{"formula": "C49 ZrSi₂", "case": "-1% biaxial strain in the (001) plane", "xc": "DFT-r2SCAN", "remark": "without LO-TO splitting", "top zone-centre optical mode [cm⁻¹]": 457}
{"formula": "Nb₂CSb MAX phase", "xc": "optB88-vdW", "remark": "without LO-TO splitting", "top zone-centre optical mode [cm⁻¹]": 580}
{"formula": "KInSi", "sg": "P-6m2", "xc": "GAM", "remark": "without LO-TO splitting", "top zone-centre optical mode [cm⁻¹]": 318}
{"formula": "CdHg₂S₃", "sg": "Cc, no. 9", "xc": "PET-OMat-S (machine-learned potential)", "remark": "without LO-TO splitting", "top zone-centre optical mode [cm⁻¹]": 274}